| Formula | Symmetry | Method | Result |
|---|---|---|---|
| Li2CdSiSe4 | Pmn21 | an optimally tuned hybrid (PBE-based, with a spin-orbit correction) | theoretical excess of the least direct gap over the band gap, by the optimally tuned hybrid 0.00 eV |
| Ba2Ti3O8 | Pmmn | an optimally tuned hybrid (PBE-based, with a spin-orbit correction) | theoretical excess of the least direct gap over the band gap, by the optimally tuned hybrid 0.12 eV |
| Rb2B10O14(OH)4·H2O | P-1 | an optimally tuned hybrid (PBE-based, with a spin-orbit correction) | theoretical excess of the least direct gap over the band gap, by the optimally tuned hybrid 0.07 eV |
| NaCdP | Pnma | an optimally tuned hybrid (PBE-based, with a spin-orbit correction) | theoretical excess of the least direct gap over the band gap, by the optimally tuned hybrid 0.00 eV |
| ZnInAsTe | Pmn21 | an optimally tuned hybrid (PBE-based, with a spin-orbit correction) | theoretical excess of the least direct gap over the band gap, by the optimally tuned hybrid 0.00 eV |
| InAl3Sb4 | Pmn21 | an optimally tuned hybrid (PBE-based, with a spin-orbit correction) | theoretical excess of the least direct gap over the band gap, by the optimally tuned hybrid 0.00 eV |
| Na3OCl | Pm-3m | an optimally tuned hybrid (PBE-based) | theoretical excess of the least direct gap over the band gap, by the optimally tuned hybrid 0.00 eV; tuned share of exact exchange at short range 31.8 %; spread of the Wannier function that it's tuned on 1.54 Å² |
| In2TeSe4 | I4/m | an optimally tuned hybrid (PBE-based, with a spin-orbit correction) | theoretical excess of the least direct gap over the band gap, by the optimally tuned hybrid 0.15 eV |
| CaIn2Se4 | R-3m | an optimally tuned hybrid (PBE-based, with a spin-orbit correction) | theoretical excess of the least direct gap over the band gap, by the optimally tuned hybrid 0.00 eV |
| Ca2As2O7 | C2/c | an optimally tuned hybrid (PBE-based, with a spin-orbit correction) | theoretical excess of the least direct gap over the band gap, by the optimally tuned hybrid 0.00 eV |
| SiOS | Pnma | an optimally tuned hybrid (PBE-based) | theoretical excess of the least direct gap over the band gap, by the optimally tuned hybrid 0.60 eV; tuned share of exact exchange at short range 40.0 %; spread of the Wannier function that it's tuned on 1.70 Å² |
| Ba5(AsO4)3F | P63/m | an optimally tuned hybrid (PBE-based, with a spin-orbit correction) | theoretical excess of the least direct gap over the band gap, by the optimally tuned hybrid 0.05 eV |
| BeSiP2 | I-42d | an optimally tuned hybrid (PBE-based) | theoretical excess of the least direct gap over the band gap, by the optimally tuned hybrid 0.00 eV; tuned share of exact exchange at short range 23.7 %; spread of the Wannier function that it's tuned on 2.99 Å² |
| CdZnO2 | Pna21 | an optimally tuned hybrid (PBE-based, with a spin-orbit correction) | theoretical excess of the least direct gap over the band gap, by the optimally tuned hybrid 0.00 eV |
| OsSi2P4 | Pc | an optimally tuned hybrid (PBE-based, with a spin-orbit correction) | theoretical excess of the least direct gap over the band gap, by the optimally tuned hybrid 0.34 eV |
| Cs2GeSe3 | C2/m | an optimally tuned hybrid (PBE-based, with a spin-orbit correction) | theoretical excess of the least direct gap over the band gap, by the optimally tuned hybrid 0.09 eV |
| Na2Pb2TeSe2 | R-3m | an optimally tuned hybrid (PBE-based, with a spin-orbit correction) | theoretical excess of the least direct gap over the band gap, by the optimally tuned hybrid 0.00 eV |
| GeSCl2 | Pna21 | an optimally tuned hybrid (PBE-based, with a spin-orbit correction) | theoretical excess of the least direct gap over the band gap, by the optimally tuned hybrid 0.07 eV |
| MgZn3O4 | R3m | an optimally tuned hybrid (PBE-based, with a spin-orbit correction) | theoretical excess of the least direct gap over the band gap, by the optimally tuned hybrid 0.00 eV |
| PbLaMgTaO6 | R3 | an optimally tuned hybrid (PBE-based, with a spin-orbit correction) | theoretical excess of the least direct gap over the band gap, by the optimally tuned hybrid 0.06 eV |
| CaY2HfSe6 | Fdd2 | an optimally tuned hybrid (PBE-based, with a spin-orbit correction) | theoretical excess of the least direct gap over the band gap, by the optimally tuned hybrid 0.00 eV |
| SrCa2SnTe4 | I4/mmm | an optimally tuned hybrid (PBE-based, with a spin-orbit correction) | theoretical excess of the least direct gap over the band gap, by the optimally tuned hybrid 0.02 eV |
| Ta9O21(AsO4) | I-4 | an optimally tuned hybrid (PBE-based, with a spin-orbit correction) | theoretical excess of the least direct gap over the band gap, by the optimally tuned hybrid 0.03 eV |
| SnGe3O8 | P-421m | an optimally tuned hybrid (PBE-based, with a spin-orbit correction) | theoretical excess of the least direct gap over the band gap, by the optimally tuned hybrid 0.00 eV |
| LaGaTe2 | P21/m | an optimally tuned hybrid (PBE-based, with a spin-orbit correction) | theoretical excess of the least direct gap over the band gap, by the optimally tuned hybrid 0.05 eV |
| SrGeN2 | P212121 | an optimally tuned hybrid (PBE-based, with a spin-orbit correction) | theoretical excess of the least direct gap over the band gap, by the optimally tuned hybrid 0.00 eV |
| NaInSnTeSe6 | C2 | an optimally tuned hybrid (PBE-based, with a spin-orbit correction) | theoretical excess of the least direct gap over the band gap, by the optimally tuned hybrid 0.57 eV |
| InAsO4 | Pnma | an optimally tuned hybrid (PBE-based, with a spin-orbit correction) | theoretical excess of the least direct gap over the band gap, by the optimally tuned hybrid 0.22 eV |
| Cu2CdSiS4 | Pc | an optimally tuned hybrid (PBE-based, with a spin-orbit correction) | theoretical excess of the least direct gap over the band gap, by the optimally tuned hybrid 0.00 eV |
| CsPaS3 | Pm-3m | an optimally tuned hybrid (PBE-based, with a spin-orbit correction) | theoretical excess of the least direct gap over the band gap, by the optimally tuned hybrid 0.00 eV |
| MgBe12C5N2 | P-3m1 | an optimally tuned hybrid (PBE-based) | theoretical excess of the least direct gap over the band gap, by the optimally tuned hybrid 2.13 eV; tuned share of exact exchange at short range 29.1 %; spread of the Wannier function that it's tuned on 1.91 Å² |
| YScN2 | R-3m | an optimally tuned hybrid (PBE-based, with a spin-orbit correction) | theoretical excess of the least direct gap over the band gap, by the optimally tuned hybrid 0.70 eV |